CoPd3Ni8 (C2/m, No. 12); DFT-HSE06; computed band gap: 0.00 eV
SiGe3S4Se4 (Imm2, No. 44); M05; computed band gap: 3.16 eV
CuAuSn (P42/mmc, No. 131); DFT-PBEsol; computed band gap: 0.00 eV
HfTi2Mo (Immm, No. 71); DFT-HSE06; computed band gap: 0.00 eV